Compound; Space group; System; Functional; Remark; Result
Mo4WTa; Cmmm, #65; -; LDA; -; density of states within about 0.2 eV of the Fermi level 0.497 states/eV per atom
Pd5Ta; Cmmm, #65; +2.4% biaxial strain in the (010) plane; r²SCAN+D3(BJ)+SOC; -; "density of states within about 0.2 eV of the Fermi level 0.496 states/eV per atom; energy relative to the unstrained cell 12.78 meV/atom; mean in-plane stress, positive in tension 5.447 GPa"
MoWSiGe3; Cm, #8; +1% uniaxial strain along [100]; BEEF-vdW; -; density of states within about 0.2 eV of the Fermi level 0.205 states/eV per atom
Al2GaZn2; P2/m, #10; -; GGA-PBEsol; doubtful: it relaxed to a cell whose proportions differ from the given one's by over 8%; "density of states within about 0.2 eV of the Fermi level 0.325 states/eV per atom; Drude plasma energy (mean over directions) 10.16 eV; resistivity times mean free path, ρλ (mean over directions) 6.841 10⁻¹⁶ Ω m²"
ordered GaP0.5Sb0.5; C2/m, #12; -; SOGGA11; -; "density of states within about 0.2 eV of the Fermi level 0.418 states/eV per atom; mean Fermi velocity 9.359 10⁵ m/s"
3R-TaS2; R3m, #160; +2% biaxial strain in the (0001) plane; LDA; -; "density of states within about 0.2 eV of the Fermi level 0.852 states/eV per atom; mean Fermi velocity 2.443 10⁵ m/s"
Cu2AgNi; P2/m, #10; -; HSE06; -; "density of states within about 0.2 eV of the Fermi level 0.306 states/eV per atom; mean Fermi velocity 8.106 10⁵ m/s"
Ti2TaGe; Fm-3m; on the lattice of Ti2TaSn; HSE12; -; "density of states within about 0.2 eV of the Fermi level 0.603 states/eV per atom; mean Fermi velocity 4.136 10⁵ m/s"